bare TiN(100) surface, surface Ti atom (bonded to 5 N, and to Si of the adsorbate; level with the adsorbate-free surface's top heavy atom) beside reacted SiH2Cl2 (split into ClH2Si (on Ti) and Cl (on Ti)), coverage 0.86 per nm²; r²SCAN ΔSCF on r²SCAN+rVV10 geometries (remark: its lab check passed, but had no case like this; its calibration, in a metal, may not carry over; other products may be lower); core-level Ti 2p3/2 binding energy (from the Fermi level, calibrated to one measured line) 454.81 eV